Compound & System & Method & Remark & Activation energy from the adsorbed reactant [eV] \\
\hline
surface reaction MoOF$_4$_ads → MoOF$_3$_ads + F_ads on Mo(110) with 7.1 × 10¹⁴ cm⁻² of preadsorbed CH$_3$ & 1.12 nm² cell & optB88-vdW//rev-vdW-DF2 & the same calculation in rev-vdW-DF2 missed its lab check on clean surfaces' barriers; the layer rearranges into a higher form than its reference, and a lower one may exist; the barrier may be too high, as the path starts above the reactants' lowest state & 0.39 \\